Formula & Space group & Case & Functional & Result \\
\hline
PtRb2As2 & Cmcm, #63 & - & Boltzmann equation in r2SCAN+rVV10 & r2SCAN BTE lattice thermal conductivity at 300 K, averaged over x, y and z 0.61 W/m-K; lowest principal lattice thermal conductivity at 300 K from the phonon Boltzmann equation with r2SCAN force constants 0.52 W/m-K; highest-to-lowest directional ratio of lattice thermal conductivity κl at 300 K obtained by solving the BTE with r2SCAN force constants 1.50 \\
TaK2SbO6 & Fm-3m, #225 & temperature: 300, grain: 20 & Boltzmann equation in r2SCAN & r2SCAN BTE lattice thermal conductivity at 300 K, averaged over x, y and z 18.24 W/m-K; lowest principal lattice thermal conductivity at 300 K from the phonon Boltzmann equation with r2SCAN force constants 18.24 W/m-K; highest-to-lowest directional ratio of lattice thermal conductivity κl at 300 K obtained by solving the BTE with r2SCAN force constants 1.00; average phonon linewidth-to-frequency ratio at 300 K from the Boltzmann transport equation with r2SCAN 1.0 %; fractional contribution of intermode tunnelling to κph at T = 300 K from the phonon Boltzmann equation in r2SCAN 3 %; r2SCAN lattice thermal conductivity at 300 K for a grain size of 20 nm 7.4 W/m-K \\
PaLa2KO6 & P63/mmc, #194 & temperature: 300 & Boltzmann equation in r2SCAN & r2SCAN BTE lattice thermal conductivity at 300 K, averaged over x, y and z 4.09 W/m-K \\
NaTaB2O6 & P-31c, #163 & temperature: 300 & Boltzmann equation in r2SCAN & r2SCAN BTE lattice thermal conductivity at 300 K, averaged over x, y and z 5.24 W/m-K \\